Formula & System & Method & Remark & Maximum Gibbs energy rise from the reactants or any minimum to a later transition state at 80 °C [kJ/mol] & Decadic logarithm of the Eyring–Polanyi rate per bond in s⁻¹ at 80 °C with etchant at 1 mol dm⁻³ \\
\hline
the aqueous cleavage of the Si-N bond of SiF3-N(SiH3)2 (a cluster model of silicon nitride) by F⁻ & 1 further explicit water, etchant at 1 mol/L, associative path & ωB97M-V/SMD//B3LYP-D4 & this method missed its lab check; the change with temperature is unreliable; with so few waters the barrier may be far off; ωB97M-V's Si-N barriers are far below those from measured etch rates & 75.6 & 1.7 \\